Computed values

Q: What does DFT (PBEsol) give for the step along [010] on the (100) surface of nickel (Ni) (Fm-3m, no. 225) (no reconstruction, monolayer-high, from the (501) vicinal surface with 8.7 Å wide terraces) (remark: such dipoles came out smaller than the few measured ones)?
A: The step dipole moment per period (positive if it lowers the work function) is 0.185 D.

Q: What does LDA on rescaled PBEsol geometries give for the open step along [1-100] on the (0001) surface of titanium (Ti) (P63/mmc, no. 194) (stepped (11-27) face without reconstruction, monolayer steps, 5.1 Å terrace width, two alternating step edges averaged) (remark: such dipoles came out smaller than the few measured ones)?
A: The step dipole moment per period (positive if it lowers the work function) is 0.630 D.